First-principles data

compound  space group  functional  remark  result
C8H12MnN2O4S  Pmc21  HSE06  -  calculated min. direct gap 4.65 eV
Pb8Zn(BO3)6  R-3  HSE06  -  calculated min. direct gap 4.19 eV; calculated band gap in the presence of spin-orbit coupling 3.89 eV; calculated minimum vertical band gap in the presence of SOC 4.06 eV
K3LiPu2O6  C2/m, #12  HSE06  -  calculated min. direct gap 2.96 eV
DyFe2PaO8  I-4m2, #119  HSE06  4f levels left out  calculated min. direct gap 1.75 eV; calculated band gap in the presence of spin-orbit coupling 1.45 eV
MgMn4O8  Imm2  HSE06  -  calculated min. direct gap 2.42 eV
Cs3Ag2ScCl8  P-3m1, #164  r²SCAN+rVV10  -  calculated min. direct gap 3.42 eV
CeUZn2Sb2O2  P4mm  HSE06  -  calculated min. direct gap 0.74 eV
CsCoCl3  P63/mmc, #194  HSE06  -  calculated min. direct gap 4.37 eV
Y3SbO7  Cmcm  r²SCAN  -  calculated min. direct gap 4.10 eV; calculated band gap in the presence of spin-orbit coupling 3.84 eV
Rb2KNiF6  I4/mmm  r²SCAN+U  -  calculated min. direct gap 1.27 eV
C10H12N2O5S  P21, #4  HSE06  -  calculated min. direct gap 5.04 eV; calculated band gap in the presence of spin-orbit coupling 4.93 eV
NaBa2ReN4  P21/m  HSE06  -  calculated min. direct gap 3.20 eV; calculated band gap in the presence of spin-orbit coupling 3.20 eV; calculated minimum vertical band gap in the presence of SOC 3.21 eV
cubic HfV2O7  Pa-3, #205  HSE06  -  calculated min. direct gap 4.18 eV; calculated band gap in the presence of spin-orbit coupling 4.14 eV; calculated minimum vertical band gap in the presence of SOC 4.17 eV
K4Ti2(PO4)F9  P21/c, #14  HSE06  -  calculated min. direct gap 4.99 eV; calculated band gap in the presence of spin-orbit coupling 4.99 eV
SrNpTaO6  P-31c  HSE06  -  calculated min. direct gap 3.10 eV
Ca2VN3  Cmce, #64  HSE06  -  calculated min. direct gap 2.40 eV; calculated band gap in the presence of spin-orbit coupling 2.40 eV
Ca2NF  I41/amd, #141  HSE06  -  calculated min. direct gap 3.19 eV; calculated band gap in the presence of spin-orbit coupling 2.82 eV
Sr3RhCmO6  R-3c, #167  HSE06  -  calculated min. direct gap 3.82 eV; calculated band gap in the presence of spin-orbit coupling 3.64 eV
CsK2Na3Cl6  C2/m, #12  HSE06  -  calculated min. direct gap 6.24 eV; calculated band gap in the presence of spin-orbit coupling 6.22 eV
Ba2Tb2Mn4O11  Ibam, #72  r²SCAN+U  4f levels left out  calculated min. direct gap 1.76 eV
Cs3Sm3PuS8  R-3m, #166  r²SCAN+rVV10  4f levels left out  calculated min. direct gap 0.97 eV; calculated band gap in the presence of spin-orbit coupling 0.89 eV
Ba2BS6  P21/c, #14  HSE06  -  calculated min. direct gap 3.24 eV; calculated band gap in the presence of spin-orbit coupling 3.24 eV
Yb3Os2O10  C2/m  HSE06  -  calculated min. direct gap 1.01 eV
BaLaCoTaO6  Cm, #8  HSE06  -  calculated min. direct gap 4.19 eV; calculated band gap in the presence of spin-orbit coupling 4.00 eV
JDF-L1 (Na2TiSi4O11·2H2O)  -  r²SCAN  -  calculated min. direct gap 4.82 eV
C12H21NO4  P1, #1  HSE06  -  calculated min. direct gap 6.46 eV; calculated band gap in the presence of spin-orbit coupling 6.41 eV
Na3PaGe2Se6  C2/m  HSE06  -  calculated min. direct gap 2.08 eV; calculated band gap in the presence of spin-orbit coupling 1.88 eV; calculated minimum vertical band gap in the presence of SOC 1.94 eV
LaMg3Bi3  P63/m, #176  HSE06  -  calculated min. direct gap 0.88 eV; calculated band gap in the presence of spin-orbit coupling 0.31 eV; calculated minimum vertical band gap in the presence of SOC 0.43 eV
BiGaCr2S6  P21/m, #11  HSE06  -  calculated min. direct gap 2.13 eV; calculated band gap in the presence of spin-orbit coupling 1.77 eV
MgHgS2  Cm, #8  HSE06  -  calculated min. direct gap 2.54 eV; calculated band gap in the presence of spin-orbit coupling 2.49 eV; calculated minimum vertical band gap in the presence of SOC 2.52 eV
ThP2O6F2  P-3m1, #164  HSE06  -  calculated min. direct gap 6.88 eV; calculated band gap in the presence of spin-orbit coupling 6.88 eV; calculated minimum vertical band gap in the presence of SOC 6.88 eV
Rb2Ac2HfS6  C2/m, #12  HSE06  -  calculated min. direct gap 3.42 eV; calculated band gap in the presence of spin-orbit coupling 3.36 eV; calculated minimum vertical band gap in the presence of SOC 3.41 eV